DFT results

La5Fe3Ga2 (I213) by r2SCAN meta-GGA -> magnetic moment per atom 0.00 Bohr magnetons per atom
Ir$_5$MnTi$_6$ (Cmmm) by r2SCAN meta-GGA -> magnetic moment per atom 0.00 Bohr magnetons per atom
ordered K1.5Na0.5USe3 (C2/m) by r2SCAN+rVV10 -> magnetic moment per atom 0.33 Bohr magnetons per atom
RuTi$_5$ (P4/mmm) by r2SCAN meta-GGA -> magnetic moment per atom 0.00 Bohr magnetons per atom
CoO$_6$OsRa (P312) by r2SCAN+U -> magnetic moment per atom 0.00 Bohr magnetons per atom
MnIrAsO6 (P-31c) by r2SCAN+U -> magnetic moment per atom 0.33 Bohr magnetons per atom
CsHgPu2Cl8 (P2/m) by r2SCAN+rVV10 -> magnetic moment per atom 0.00 Bohr magnetons per atom
Cs$_2$H$_6$LiRu (P$\bar{3}$m1) by r2SCAN meta-GGA -> magnetic moment per atom 0.10 Bohr magnetons per atom
FePd$_9$Zr$_2$ (P4/mmm) by r2SCAN meta-GGA -> magnetic moment per atom 0.00 Bohr magnetons per atom
C26H26Br2CuN6O2S2 (P-1) by r2SCAN+rVV10 -> magnetic moment per atom 0.02 Bohr magnetons per atom
Fe2NbSi (Fm-3m) by r2SCAN meta-GGA -> magnetic moment per atom 0.00 Bohr magnetons per atom
GdNi4P2 (P42/mnm) by r2SCAN meta-GGA -> magnetic moment per atom 0.00 Bohr magnetons per atom